Formula; System; Functional; Remark; Trap energy E_T − E_V for the +2/+1 transition, with respect to the a-Si3N4 valence band [eV]; Energy from the +2/+1 transition level up to the amorphous Si3N4 CBM [eV]; Trap energy E_T − E_V for the +2/+1 transition, with respect to the a-SiO2 valence band [eV]; Energy from the +2/+1 transition level up to the amorphous SiO2 CBM [eV]
O_i near the SiO2/Si3N4 interface; d = 1.5 Å from interface 2 into a-Si3N4, bonding: 3 Si (q = +2), 2 Si (q = -2); hybrid DFT (HSE06); "one site in one model; one charge is only metastable; the glass itself may hold the carrier; includes a wider rearrangement of the stack; the defect moves or rebonds away from this site; this method missed its lab check"; -0.12; 4.56; 2.21; 5.26